Calculated properties

| Formula | Symmetry | System | Functional | Remark | Result |
|---|---|---|---|---|---|
| dipotassium disulfide | P6̄2m, No. 189 | - | GGA-PBE | - | hole mass (harmonic mean over directions) 1.950 m_e |
| hafnium titanate | Pmn2₁, No. 31 | P = 20 GPa | optB88-vdW | - | hole mass (harmonic mean over directions) 3.333 m_e |
| β-Cu2HgI4 | I-42m | +2.4% biaxial strain in the (100) plane, other dimensions held | DFT-LDA | - | hole mass (harmonic mean over directions) 0.392 m_e; energy relative to the unstrained cell 6.873 meV/atom; mean in-plane stress, positive in tension 1.450 GPa |
| Ce₂ZrO₆ | Immm, No. 71 | under biaxial strain of +1% in the (100) plane | GGA-PBE | doubtful | hole mass (harmonic mean over directions) 2.324 m_e |
| beta-lead(II) oxide | Pbcm, No. 57 | [001], [100] shear strain component = +4.5% | PBE+D3(BJ) | doubtful | hole mass (harmonic mean over directions) 2.389 m_e |
| HfTi₃O₈ | C2/m, No. 12 | [100], [010] shear strain component = +0.75% | GFN1-xTB (tight binding) | - | hole mass (harmonic mean over directions) 0.846 m_e; energy relative to the unstrained cell 0.159 meV/atom; shear stress 0.703 GPa |
| Ba₂BiTaO₆ | Pmm2, No. 25 | - | GLLB-SC | doubtful | hole mass (harmonic mean over directions) 1.264 m_e |
| Cu₂InGaO₄ | P3̄m1, No. 164 | P = 12 GPa | GGA-PBE | doubtful | hole mass (harmonic mean over directions) 3.040 m_e |
| W₃MoSe₈ | Pmm2, No. 25 | under biaxial strain of -1.5% in the (010) plane | rev-vdW-DF2 | doubtful | hole mass (harmonic mean over directions) 1.046 m_e |
| Sr2TiSnO6 | P4mm | +2.25% biaxial strain in the (001) plane | TPSS | doubtful | hole mass (harmonic mean over directions) 1.099 m_e |
| LiSbNF | R3m, No. 160 | - | PBE+D3(BJ) | - | hole mass (harmonic mean over directions) 1.669 m_e |
| Sn₂OF₂ | C2/m, No. 12 | ε_[001] = -0.75%, uniaxial | DFT-LDA | - | hole mass (harmonic mean over directions) 0.774 m_e |
| LiBaLaTeO₆ | F4̄3m, No. 216 | - | mBJ | doubtful | hole mass (harmonic mean over directions) 1.605 m_e |
| Ba₄Hf₃ZrS₁₂ | P1̄, No. 2 | ε_[001] = -3%, uniaxial | GGA-PBEsol | - | hole mass (harmonic mean over directions) 0.344 m_e; energy relative to the unstrained cell 8.965 meV/atom; uniaxial stress, positive in tension -4.055 GPa |
| Ti₂SiO₆ | C2, No. 5 | ε_[001] = -3%, uniaxial | r2SCAN meta-GGA | - | hole mass (harmonic mean over directions) 2.071 m_e |
| In₂CdF₄ | I4/mmm, No. 139 | - | r2SCAN meta-GGA | - | hole mass (harmonic mean over directions) 2.305 m_e |
| SnGeSe₂ | Pmc2₁, No. 26 | under biaxial strain of -0.5% in the (001) plane | rev-vdW-DF2 | - | hole mass (harmonic mean over directions) 0.338 m_e; energy relative to the unstrained cell 0.411 meV/atom; mean in-plane stress, positive in tension -0.434 GPa |
| CdZnTe₂ | Cm, No. 8 | under biaxial strain of -1.5% in the (001) plane | r2SCAN meta-GGA | - | hole mass (harmonic mean over directions) 0.270 m_e; energy relative to the unstrained cell 3.236 meV/atom; mean in-plane stress, positive in tension -1.018 GPa |
| AlB₃N₃P | Pmm2, No. 25 | - | GFN1-xTB (tight binding) | doubtful | hole mass (harmonic mean over directions) 0.919 m_e |
| HgZnF₄ | I4₁/amd, No. 141 | - | GGA-PBE | doubtful | hole mass (harmonic mean over directions) 3.061 m_e |
| Mg₂CdZn₃O₆ | P3m1, No. 156 | under biaxial strain of +3% in the (0001) plane | GGA-PBE | - | hole mass (harmonic mean over directions) 0.761 m_e; energy relative to the unstrained cell 11.49 meV/atom; mean in-plane stress, positive in tension 4.564 GPa |
| Ga₃AlO₆ | R3, No. 146 | under biaxial strain of -3% in the (0001) plane | GGA-PBE | - | hole mass (harmonic mean over directions) 1.326 m_e; energy relative to the unstrained cell 27.18 meV/atom; mean in-plane stress, positive in tension -15.11 GPa |
| ZrPtS₄ | P2/m, No. 10 | - | PBE+D3(BJ) | - | hole mass (harmonic mean over directions) 0.529 m_e; shear modulus (Hill average) 25.69 GPa; Young's modulus (Hill average) 63.95 GPa; Poisson's ratio (Hill average) 0.245 |
| silica | Fddd, No. 70 | +3.6% [001] uniaxial strain, lateral dimensions fixed | GGA-PBEsol | - | hole mass (harmonic mean over directions) 2.342 m_e; energy relative to the unstrained cell 9.163 meV/atom; uniaxial stress, positive in tension 6.296 GPa |
| Mg2Cd4S3Se3 | P3m1 | - | DFT-LDA | - | hole mass (harmonic mean over directions) 0.353 m_e |
| LiNaBr₂ | P4/mmm, No. 123 | - | AM05 | doubtful | hole mass (harmonic mean over directions) 1.232 m_e |
| cubic calcium stannate | - | - | GGA-PBE | doubtful | hole mass (harmonic mean over directions) 1.058 m_e |
| Cd₂MnTe₃ | Cm, No. 8 | +3% [010] uniaxial strain, lateral dimensions fixed | GGA-PBEsol | doubtful | hole mass (harmonic mean over directions) 0.706 m_e; energy relative to the unstrained cell 5.499 meV/atom |
| WMoSe4 | P-6m2 | +1.6% biaxial strain in the (0001) plane, other dimensions held | vdW-DF | - | hole mass (harmonic mean over directions) 0.789 m_e |
| PbGe2SeTe2 | P3m1 | - | GGA-PBEsol | doubtful | hole mass (harmonic mean over directions) 0.101 m_e |
| ZnAl2O4 spinel | Fd-3m | -3% biaxial strain in the (001) plane | revPBE | - | hole mass (harmonic mean over directions) 1.157 m_e; energy relative to the unstrained cell 14.48 meV/atom; mean in-plane stress, positive in tension -7.959 GPa |
| Ge₃SiO₈ | Cmmm, No. 65 | - | r2SCAN meta-GGA | - | hole mass (harmonic mean over directions) 1.291 m_e |